{"compound": "CuC₄N₂H₄Cl₂", "space_group": "#12", "system": "at 3 GPa", "method": "MACE-MPA-0+D3(BJ) (machine-learned potential)", "wavenumber of the lowest-lying optical phonon at the Brillouin zone centre (negative if imaginary) [cm^-1]": 108.5}
{"compound": "Mg₃Cu₃Ge", "space_group": "#166", "method": "PET-MAD-S 1.6 (machine-learned potential)", "wavenumber of the lowest-lying optical phonon at the Brillouin zone centre (negative if imaginary) [cm^-1]": -51.95}
{"compound": "ordered Ba₀.₅Ca₀.₅HfO₃", "space_group": "#44", "method": "r²SCAN", "wavenumber of the lowest-lying optical phonon at the Brillouin zone centre (negative if imaginary) [cm^-1]": -65.09, "mean electronic dielectric constant ε_∞": 4.221, "directionally averaged long-wavelength refractive index": 2.055}
{"compound": "In₆Sb₃Te₂Se", "space_group": "#12", "method": "HSE", "wavenumber of the lowest-lying optical phonon at the Brillouin zone centre (negative if imaginary) [cm^-1]": -32.38}
{"compound": "YPt₃P", "space_group": "#99", "system": "biaxially strained by -1% in the (001) plane", "method": "PET-MAD-S 1.6 (machine-learned potential)", "wavenumber of the lowest-lying optical phonon at the Brillouin zone centre (negative if imaginary) [cm^-1]": 74.47}
{"compound": "Ba2AgAuO4", "space_group": "C2/m", "system": "+1.12% shear strain between [100] and [001]", "method": "GGA-PBEsol", "wavenumber of the lowest-lying optical phonon at the Brillouin zone centre (negative if imaginary) [cm^-1]": 40.96}
{"compound": "Pd₅GaSe", "space_group": "#123", "method": "GGA-PBEsol", "wavenumber of the lowest-lying optical phonon at the Brillouin zone centre (negative if imaginary) [cm^-1]": 86.05}
{"compound": "Pt3TeS5", "space_group": "Cm", "system": "+3% uniaxial strain along [010], other dimensions held", "method": "r2SCAN+D3(BJ)", "wavenumber of the lowest-lying optical phonon at the Brillouin zone centre (negative if imaginary) [cm^-1]": 57.76}